Q: What does DFT-r2SCAN give for a (110)-oriented zircon scandium orthovanadate surface (thickness t = 7.2 Å)?
A: The CBM depth below vacuum is 5.2 eV.

Q: What does mBEEF give for a (100) film of Ba<sub>2</sub>SrS<sub>3</sub> (≈11-Å-thick layer, film plane {110} in the underlying cubic frame, outermost Ba exchanged for Ra)?
A: The CBM depth below vacuum is 1.6 eV.

Task: estimate the rVV10 result for a (10-10) film of AlSiO3 (about 8 Å thick (on the ordered crystal's own axes)).
Answer: CBM depth below vacuum 2.6 eV

Q: What does mBEEF give for the (101) surface of Rb2TeCl6 in I4/m (17.7 Å film)?
A: The CBM depth below vacuum is 3.6 eV.

Q: What does DFT-HSE06 give for a (100)-oriented Ba<sub>2</sub>CdP<sub>2</sub> surface in Cmc2<sub>1</sub> (thickness t = 4.4 Å)?
A: The CBM depth below vacuum is 1.2 eV.

Q: What does r²SCAN+D4 give for the (100) surface of MgCd2SSe2 in Cmc21 (12.6 Å film)?
A: The CBM depth below vacuum is 4.1 eV.

Q: What does DFT-r2SCAN give for Te<sub>S</sub> (next to 2 Sn and 1 Ti) in a sheet of TiSn<sub>3</sub>S<sub>2</sub>Se<sub>6</sub> (doped with 12.5% tellurium)?
A: The CBM depth below vacuum is 5.8 eV.

Task: estimate the DFT-HSE06 result for a (110) film of La2Ti2O7 (about 12 Å thick (on the ordered crystal's own axes)).
Answer: CBM depth below vacuum 1.6 eV

Q: What does HSE06+D3 give for a sheet of SnTeS<sub>4</sub> in C2/m (2L)?
A: The CBM depth below vacuum is 4.9 eV.

Task: estimate the HISS result for a (100)-oriented CaYAgS<sub>3</sub> surface in P2<sub>1</sub>/m (thickness t = 7.3 Å).
Answer: CBM depth below vacuum 3.8 eV

Q: What does DFT-PBEsol give for the (100) surface of InAlBP3 in Pmn21 (11.1 Å film)?
A: The CBM depth below vacuum is 4.3 eV.

Q: What does HSE06+D3 give for a sheet of AlBiSe in P2<sub>1</sub>/m (layer number N = 1)?
A: The CBM depth below vacuum is 3.0 eV.

Task: estimate the DFT-r2SCAN result for a (110)-oriented Ba<sub>2</sub>TbSbO<sub>6</sub> surface in Fm-3m (thickness t = 6.0 Å).
Answer: CBM depth below vacuum 2.8 eV

Q: What does DFT-r2SCAN give for the (010) surface of Na2CrF4 in P21/c (14.0 Å film)?
A: The CBM depth below vacuum is 1.0 eV.

Task: estimate the r²SCAN+D3(BJ) result for a sheet of Li<sub>2</sub>SeI<sub>6</sub> in R-3 (3L).
Answer: CBM depth below vacuum 4.7 eV

Q: What does DFT (LDA) give for a (010)-oriented Pb<sub>3</sub>S<sub>2</sub>Se surface in C2/c (thickness t = 12.7 Å)?
A: The CBM depth below vacuum is 3.7 eV.

Task: estimate the DFT-r2SCAN result for a sheet of ZrBrCl in R3m (3L) (remark: doubtful).
Answer: CBM depth below vacuum 3.7 eV

Task: estimate the r²SCAN+D3(BJ) result for a sheet of Y<sub>2</sub>GeCl<sub>2</sub> in R-3m (layer number N = 1).
Answer: CBM depth below vacuum 4.1 eV

Q: What does DFT-PBEsol give for the (100) surface of CdZn4S3Se2 in I-4m2 (5.9 Å film)?
A: The CBM depth below vacuum is 3.8 eV.

Q: What does DFT-PBEsol give for a (110)-oriented Cs<sub>2</sub>Al<sub>2</sub>P<sub>2</sub>S surface in C2/m (thickness t = 11.2 Å)?
A: The CBM depth below vacuum is 1.3 eV.

Task: estimate the DFT-PBEsol result for the (100) surface of Cs5H4Br in C2/m (13.2 Å film).
Answer: CBM depth below vacuum 0.7 eV

Task: estimate the r²SCAN+SOC result for a (010)-oriented Ga<sub>3</sub>NAsSb surface in Cm (thickness t = 7.6 Å).
Answer: CBM depth below vacuum 3.8 eV

Q: What does DFT-HSE06 give for the (100) surface of Cd2HgTe3 in Pmn21 (6.9 Å film)?
A: The CBM depth below vacuum is 3.7 eV.

Q: What does r²SCAN+D4 give for a (11-20) slab of NaO (disodium peroxide) in P6<sub>3</sub>/mmc (thickness t = 9.2 Å)?
A: The CBM depth below vacuum is 1.2 eV.

Q: What does DFT-r2SCAN give for a sheet of ordered AuBr<sub>0.5</sub>I<sub>0.5</sub> in P4<sub>2</sub>cm (4L) (remark: doubtful)?
A: The CBM depth below vacuum is 3.0 eV.

Task: estimate the HISS result for a (010)-oriented K<sub>2</sub>Li<sub>2</sub>ThS<sub>4</sub> surface in C2/m (thickness t = 8.2 Å).
Answer: CBM depth below vacuum 2.5 eV

Task: estimate the SOGGA result for a (11-20)-oriented CdIn<sub>4</sub>As<sub>4</sub>Se surface in R3m (thickness t = 8.6 Å).
Answer: CBM depth below vacuum 4.0 eV

Task: estimate the DFT (LDA) result for a (010)-oriented Cu<sub>2</sub>ZnSiS<sub>3</sub>Te surface in Cm (thickness t = 3.8 Å).
Answer: CBM depth below vacuum 3.7 eV

Task: estimate the DFT-r2SCAN result for a (100)-oriented Rb<sub>2</sub>TiCl<sub>4</sub>Br<sub>2</sub> surface in I4/mmm (thickness t = 10.7 Å).
Answer: CBM depth below vacuum 4.9 eV

Task: estimate the MS1 result for a sheet of CuAsO2 in P-1 (3 layers).
Answer: CBM depth below vacuum 3.0 eV

Q: What does DFT (LDA) give for a (10-10)-oriented Cs<sub>2</sub>ScCoBr<sub>6</sub> surface in P-3m1 (thickness t = 6.6 Å)?
A: The CBM depth below vacuum is 2.6 eV.

Q: What does TASK give for a (100)-oriented ordered In<sub>0.5</sub>Al<sub>0.5</sub>N surface in Pna2<sub>1</sub> (thickness t = 8.6 Å)?
A: The CBM depth below vacuum is 3.1 eV.